Simulation summary

* gaseous SiCl2(NHtBu)⁻, singlet, anion of: (tert-butylamido)dichlorosilicon: ωB97X-D3(BJ) net atomic charge of silicon in the Hirshfeld scheme -0.01 e, least positive chlorine partial atomic charge (Hirshfeld) -0.37 e, highest Hirshfeld charge on any Cl atom -0.32 e, Hirshfeld charge on the tert-butylamido ligand -0.30 e
* gaseous SiPh(OMe)3⁺, doublet, cation of: trimethoxy(phenyl)silane: ωB97X-D3(BJ) net atomic charge of silicon in the Hirshfeld scheme 0.54 e, Hirshfeld charge on the phenyl ligand 0.69 e, Hirshfeld charge summed over the atoms of a single methoxo ligand -0.08 e, Hirshfeld spin on Si 0.02, Hirshfeld spin population on the phenyl ligand 0.93, Hirshfeld α − β electron population on each methoxo ligand 0.01
* gaseous SiCl3(Me-amd)⁺, doublet, cation of: trichloro(N,N'-dimethylacetamidinato)silane: ωB97X-D3(BJ) net atomic charge of silicon in the Hirshfeld scheme 0.38 e, least positive chlorine partial atomic charge (Hirshfeld) -0.09 e, highest Hirshfeld charge on any Cl atom -0.06 e, Hirshfeld charge on the N,N'-dimethylacetamidinato ligand 0.82 e, Hirshfeld spin on Si 0.02, min. Hirshfeld spin on one Cl atom 0.00
* gaseous Si(OMe)3(OEt)⁺, doublet, cation of: ethoxytrimethoxysilane: ωB97X-D3(BJ) net atomic charge of silicon in the Hirshfeld scheme 0.62 e, min. Hirshfeld charge, single OCH3 ligand -0.04 e, highest sum of Hirshfeld atomic charges within one methoxide ligand -0.03 e, sum of Hirshfeld atomic charges over the ethoxo ligand 0.47 e, Hirshfeld spin on Si 0.01, lowest sum of Hirshfeld atomic spin populations over one methoxido ligand 0.00
* gaseous SiF2(NH2)⁻, singlet, anion of: amidodifluorosilicon: ωB97X-D3(BJ) net atomic charge of silicon in the Hirshfeld scheme -0.09 e, least positive fluorine partial atomic charge (Hirshfeld) -0.32 e, highest Hirshfeld charge on any F atom -0.31 e, stockholder (Hirshfeld) charge on the amido ligand -0.28 e
* gaseous SiF(NH2)2, name: diamidofluorosilicon: ωB97X-D3(BJ) net atomic charge of silicon in the Hirshfeld scheme 0.37 e, net atomic charge of fluorine in the Hirshfeld scheme -0.22 e, q_Hirshfeld per amido ligand -0.07 e, Hirshfeld spin on Si 0.72, Hirshfeld spin on F 0.07, ρ_spin(Hirshfeld) per NH₂ ligand 0.12
* gaseous SiEt(OMe)3, name: ethyltrimethoxysilane: ωB97X-D3(BJ) net atomic charge of silicon in the Hirshfeld scheme 0.51 e, q_Hirshfeld(Et) -0.07 e, Hirshfeld charge summed over the atoms of a single methoxo ligand -0.15 e
* gaseous SiBr, name: bromosilylidyne radical: ωB97X-D3(BJ) net atomic charge of silicon in the Hirshfeld scheme 0.12 e, net atomic charge of bromine in the Hirshfeld scheme -0.12 e, Hirshfeld spin on Si 0.88, Hirshfeld spin on Br 0.12
* gaseous Si(NMe2)2(OH)⁺, singlet, cation of: bis(dimethylamido)(hydroxo)silicon: ωB97X-D3(BJ) net atomic charge of silicon in the Hirshfeld scheme 0.70 e, stockholder (Hirshfeld) charge on each dimethylamido ligand 0.17 e, q_Hirshfeld(OH) -0.03 e
* gaseous SiMe3(NC4H8)⁺, doublet, cation of: trimethyl(pyrrolidino)silane: ωB97X-D3(BJ) net atomic charge of silicon in the Hirshfeld scheme 0.46 e, charge per CH3 ligand (Hirshfeld) -0.01 e, Hirshfeld charge on the pyrrolidino ligand 0.56 e, Hirshfeld spin on Si 0.03, Hirshfeld fragment spin population per methyl ligand 0.01, Hirshfeld spin population on the pyrrolidino ligand 0.93
* gaseous Si(OMe)2(OtBu), name: (tert-butoxo)dimethoxosilicon: ωB97X-D3(BJ) net atomic charge of silicon in the Hirshfeld scheme 0.39 e, Hirshfeld charge summed over the atoms of a single methoxo ligand -0.14 e, net Hirshfeld charge on the OtBu ligand -0.11 e, Hirshfeld spin on Si 0.69, Hirshfeld α − β electron population on each methoxo ligand 0.1, sum of Hirshfeld atomic spin populations over the tert-butoxido ligand 0.11
* gaseous SiH(NHtBu), name: (tert-butylamido)hydridosilicon: ωB97X-D3(BJ) net atomic charge of silicon in the Hirshfeld scheme 0.14 e, Hirshfeld partial charge on the terminal hydrogen bound to the central silicon -0.12 e, Hirshfeld charge on the tert-butylamido ligand -0.02 e
* gaseous SiI(OMe)3⁺, doublet, cation of: iodotrimethoxysilane: ωB97X-D3(BJ) net atomic charge of silicon in the Hirshfeld scheme 0.58 e, net atomic charge of iodine in the Hirshfeld scheme 0.45 e, min. Hirshfeld charge, single OCH3 ligand -0.01 e, highest sum of Hirshfeld atomic charges within one methoxide ligand 0.00 e, Hirshfeld spin on Si 0.01, Hirshfeld spin on I 0.92
* gaseous SiEtF3⁺, doublet, cation of: ethyltrifluorosilane: ωB97X-D3(BJ) net atomic charge of silicon in the Hirshfeld scheme 0.78 e, q_Hirshfeld(Et) 0.54 e, Hirshfeld charge on each F atom -0.11 e, Hirshfeld spin on Si 0.19, Hirshfeld spin population of the C2H5 ligand 0.70, Hirshfeld spin population per F atom 0.03
* gaseous SiHClI⁺, singlet, cation of: chloroiodosilyl radical: ωB97X-D3(BJ) net atomic charge of silicon in the Hirshfeld scheme 0.58 e, net atomic charge of hydrogen in the Hirshfeld scheme 0.03 e, net atomic charge of chlorine in the Hirshfeld scheme 0.10 e, net atomic charge of iodine in the Hirshfeld scheme 0.30 e
* gaseous SiMe(OMe), name: methoxo(methyl)silicon: ωB97X-D3(BJ) net atomic charge of silicon in the Hirshfeld scheme 0.26 e, net Hirshfeld charge on the Me ligand -0.11 e, Hirshfeld charge on the methoxy ligand -0.14 e
* gaseous Si(OEt)⁺, singlet, cation of: ethoxosilicon: ωB97X-D3(BJ) net atomic charge of silicon in the Hirshfeld scheme 0.83 e, sum of Hirshfeld atomic charges over the ethoxo ligand 0.16 e
* gaseous Si(CF3)Cl, name: chloro(trifluoromethyl)silicon: ωB97X-D3(BJ) net atomic charge of silicon in the Hirshfeld scheme 0.30 e, total Hirshfeld charge of the CF₃ fragment -0.20 e, net atomic charge of chlorine in the Hirshfeld scheme -0.10 e
* gaseous SiBr(OMe)⁺, doublet, cation of: bromo(methoxo)silicon: ωB97X-D3(BJ) net atomic charge of silicon in the Hirshfeld scheme 0.70 e, net atomic charge of bromine in the Hirshfeld scheme 0.19 e, Hirshfeld charge on the methoxy ligand 0.12 e, Hirshfeld spin on Si 0.66, Hirshfeld spin on Br 0.21, Hirshfeld spin density on the methoxy group 0.13
* gaseous Si(vinyl)Cl2, name: dichloro(vinyl)silicon: ωB97X-D3(BJ) net atomic charge of silicon in the Hirshfeld scheme 0.29 e, total Hirshfeld charge on the vinyl (C2H3) moiety -0.07 e, Hirshfeld charge on each Cl atom -0.12 e, Hirshfeld spin on Si 0.67, Hirshfeld spin density on the vinyl ligand 0.13, Hirshfeld spin population per Cl atom 0.10
* gaseous SiI(NMe2)3, name: tris(dimethylamino)iodosilane: ωB97X-D3(BJ) net atomic charge of silicon in the Hirshfeld scheme 0.42 e, net atomic charge of iodine in the Hirshfeld scheme -0.18 e, stockholder (Hirshfeld) charge on each dimethylamido ligand -0.08 e
* gaseous SiCl2(NMe2), name: dichloro(dimethylamido)silicon: ωB97X-D3(BJ) net atomic charge of silicon in the Hirshfeld scheme 0.30 e, Hirshfeld charge on each Cl atom -0.12 e, Hirshfeld partial charge of the N(CH3)2 ligand -0.05 e, Hirshfeld spin on Si 0.62, Hirshfeld spin population per Cl atom 0.11, Hirshfeld spin density on the NMe2 ligand 0.16
* gaseous Si(O)HBr⁻, doublet, anion of: bromohydridooxosilicon: ωB97X-D3(BJ) net atomic charge of silicon in the Hirshfeld scheme 0.05 e, net atomic charge of oxygen in the Hirshfeld scheme -0.58 e, net atomic charge of hydrogen in the Hirshfeld scheme -0.12 e, net atomic charge of bromine in the Hirshfeld scheme -0.35 e, Hirshfeld spin on Si 0.63, Hirshfeld spin on O 0.17
* gaseous SiHBrI2⁺, doublet, rearranged, cation of: bromodiiodosilane: ωB97X-D3(BJ) net atomic charge of silicon in the Hirshfeld scheme 0.32 e, net atomic charge of hydrogen in the Hirshfeld scheme 0.00 e, net atomic charge of bromine in the Hirshfeld scheme 0.07 e, Hirshfeld charge on each I atom 0.30 e, Hirshfeld spin on Si 0.01, Hirshfeld spin on H 0.00